| Compound | Symmetry | System | Functional | Remark | Result |
|---|---|---|---|---|---|
| VPd | P4/mmm | (110) surface, 7.5 Å film | GGA-PBEsol | - | mean distance to the nearest neighbour 2.592 Å; distance between the film's outermost nuclei 5.630 Å; shortest distance between two atoms 2.559 Å |
| NdY3S6(001) surface | P2_1/m | 10.6 Å thick layer | optPBE-vdW | doubtful: it includes the strain energy of another functional's geometry | surface energy 1.03 J/m2 |
| Sc3InO | R-3m | N substitutional on O, 1 out of 7 | HSE | doubtful: it includes the strain energy of another functional's geometry | substitution energy 1.36 eV |
| Rb2Li2SiO4 | P-1 | - | SevenNet-0+D3(BJ) (machine-learned potential) | - | volume 14.3 Å³/atom |